According to r²SCAN+rVV10, BiAc2Sb (space group R-3m) has a formation energy from the elements of -1.39 eV per atom.